First-principles data

alpha-quartz SiO2 (P3221), C on O's site next to S on O's site, charge 0, atom: S with 1 C at 1.78 Å and 2 Si at 2.16 to 2.23 Å, part of the defect
functional: HSE06 ΔSCF on r2SCAN geometries
remark: such values missed their lab check, which had only other elements
S 2p BE shift referenced to the sulfur-on-oxygen defect with charge 0: 1.70 eV

Si (elemental silicon), S_Si–Zn_Si center, charge 0, atom: S with 3 Si at 2.34 Å and 1 Zn at 2.61 Å, part of the defect
functional: r2SCAN ΔSCF
remark: such values missed their lab check, which had only other elements; one k-point can split like atoms by about 0.3 eV; less sure, as charge may have moved towards the hole
S 2p BE shift referenced to the sulfur-on-silicon defect with charge 0: 0.53 eV
final-state component of the S 2p CLS (vs. S_Si with q = 0): 0.30 eV